Computed values

compound & symmetry & case & functional & lowest optical phonon at the zone centre (negative if imaginary) [cm⁻¹] & mean electronic relative permittivity & long-wavelength refractive index (mean over directions) & measured \\
\hline
rock-salt CaSe & Fm-3m & +3.38% shear strain between [001] and [110] & PBEsol & 179.8 & 5.849 & 2.418 & unstrained CaSe (B1, Fm-3m): refractive index 2.274 (at 589 nm); unstrained CaSe (rock-salt, Fm-3m): electronic permittivity 5.04 \\